{"formula": "Cu", "sg": "Fm-3m, no. 225", "case": "C_i–P_Cu defect pair, 108-atom host supercell", "xc": "DFT-r2SCAN", "remark": "not checked against measurements; only an order of magnitude, with no vibrational entropy", "equilibrium log₁₀[c_pair/(c1 c2)] in dilute solution at 100 °C (c1 and c2 for unpaired atoms, all concentrations per host atom)": 4.9, "equilibrium log₁₀[c_pair/(c1 c2)] in dilute solution at 400 °C (c1 and c2 for unpaired atoms, all concentrations per host atom)": 3.1}
{"formula": "Al", "sg": "Fm-3m", "case": "F-N pair (F off-centre on a vacant Al site and interstitial N), 108-site supercell", "xc": "PBEsol on rescaled r2SCAN geometries", "remark": "not checked against measurements; takes r2SCAN's k-mesh correction, which is too large for this functional; may include binding to the vacancy beside F; the interaction reaches far, so further shells and periodic images may matter; only an order of magnitude, with no vibrational entropy", "equilibrium log₁₀[c_pair/(c1 c2)] in dilute solution at 100 °C (c1 and c2 for unpaired atoms, all concentrations per host atom)": 5.0, "equilibrium log₁₀[c_pair/(c1 c2)] in dilute solution at 400 °C (c1 and c2 for unpaired atoms, all concentrations per host atom)": 3.1}